DFT results

hcp Au (space group P63/mmc), (0001) surface, 12.0 Å film by DFT-PBE (remark: doubtful: the k-mesh, or the interpolation on it, may be too coarse) → surface energy σ 0.66 J m⁻²; vs experimental value: Au (fcc, Fm-3m): mean surface energy = 1.4 J/m² (solid surface tension)
MoWS3Se (space group Pm), nanosheet, 2 layers by optB86b-vdW → hole conductivity effective mass (directional harmonic mean) 1.131 m0
In2O3 (space group Pbcn) by DFT-PBEsol → calculated minimum vertical band gap 0.892 eV; vs experimental value: In2O3 (cubic, Ia-3): band gap = 2.8 eV
TiO2 (titanium dioxide) (space group Pnma), (010) face, 5.7 Å film by SevenNet-l3i5 (machine-learned potential) → surface energy σ 0.21 J m⁻²; vs experimental value: TiO2 (rutile, P42/mnm): mean surface energy = 2.2 J/m² (surface enthalpy)
Nb2W2MoS10 (space group Cm), sheet, 1 layer by rVV10 → E_vac − EF 5.96 eV
Sc2O3 (scandium oxide) (space group P-3m1), (0001) face, 11.1 Å film by MACE-MPA-0 (machine-learned potential) → surface energy σ 0.52 J m⁻²
ZrHfY4Si2O14 (space group Cm) by DFT-PBEsol (remark: doubtful: it includes the strain energy of another functional's geometry) → formation enthalpy -3.37 eV atom⁻¹
SnLiSc (space group F-43m), neutral Sn-on-Sc antisite defect, 24-atom cell, from the pure elements by DFT-PBE → formation energy 1.31 eV
In3AlN2P2 (space group R3m) by SevenNet-l3i5 (machine-learned potential) → formation enthalpy -0.11 eV atom⁻¹
Pb3S2Se (11-20) surface (space group P-3m1), 6.3 Å film by LAK (remark: doubtful: it includes the strain energy of another functional's geometry) → surface energy σ 0.57 J m⁻²
K4SeS (space group P4/mmm) by DFT-PBE → V/N 36.7 A^3/atom
Mo2NbS6 (space group Cm) by optB88-vdW → calculated E_gap 0.00 eV